Calculated properties

Crystal; Space group; System; Method; Remark; Result
Ag1 Au1 Ru1 V1; #47; -; DFT-PBEsol; doubtful; mean Fermi velocity ⟨v_F⟩ 2.742 10⁵ m/s
Hf1 O4 Zr1; #31; -; DFT-PBEsol; -; volume 9.9 Å3/atom
PdPt2Sb2; R-3m; -1% uniaxial strain along [1-100]; DFT-PBEsol; without LO-TO splitting; highest phonon wavenumber at q = 0 (without LO–TO splitting) 188 cm^-1
As1 Mg2 Na2 Sb1; #99; 1/1 SL; PET-OMat-S (machine-learned potential); -; "Hill shear modulus 17.29 GPa; polycrystalline Young's modulus (Hill) 43.43 GPa; highest Gamma-point phonon wavenumber of the calculated cell 283.7 cm^-1; ν (Hill average) 0.256; polycrystalline longitudinal sound velocity 4.096 km/s; shear sound speed (polycrystalline) 2.347 km/s"
Ge2 Mo2 Nb1 Zr1; #99; -; PET-OMAD-S (machine-learned potential); -; volume 16.6 Å3/atom
Al1 Hf1 Ni6; #187; -; DFT-HSE06; -; lowest Γ-point phonon frequency excluding acoustic modes (imaginary reported as negative) 99.16 cm^-1
Br2 Pt1 Se1; #11; -; rev-vdW-DF2; without LO-TO splitting; highest phonon wavenumber at q = 0 (without LO–TO splitting) 246 cm^-1
Al6 C3 S1 Te2; #5; -; DFT-r2SCAN; -; "crystal density 3.821 g/cm^3; average nearest-neighbour interatomic distance 2.143 angstrom; a 12.09 angstrom; cell length b 5.054 angstrom; length of lattice vector c 7.478 angstrom; conventional-cell β 112.6 deg"
Mg2SnGeO6; R3; -; r²SCAN+D3(BJ); -; calculated E_gap 4.02 eV
BaSr2SiO5; Fmmm; -; DFT-PBEsol; -; formation enthalpy -2.97 eV/atom
La1 P1 Rh1; #109; uniaxially strained by -2.4% along [110], zero transverse strain; DFT-r2SCAN; -; "average nearest-neighbour interatomic distance 2.609 angstrom; smallest first-neighbour distance of phosphorus 2.373 angstrom; maximum distance from P to its first-shell neighbors 2.390 angstrom"
Ni1 Rh1 Ti2; #123; lattice parameters set to Sc2RhNi values; DFT-PBEsol; -; "average nearest-neighbour interatomic distance 2.719 angstrom; average Ti-site bond length (8 nearest neighbors) 2.734 angstrom"
Nb4CN3; P-3m1; -; HISS; -; calculated E_gap 0.00 eV
Ca2AuZn3; R-3m; -; MACE-MPA-0 (machine-learned potential); -; bulk modulus B_0 55 GPa
Al1 Cu3 Ni2; #156; -; PET-OMat-S (machine-learned potential); -; "C44 53.78 GPa; ν (Hill average) 0.327; polycrystalline longitudinal sound velocity 5.329 km/s; shear sound speed (polycrystalline) 2.702 km/s; Debye characteristic temperature from elastic data 394.8 K"
B4 Ba2 Co1 Ir2 Rh1; #21; -; DFT-r2SCAN; -; volume 17.1 Å3/atom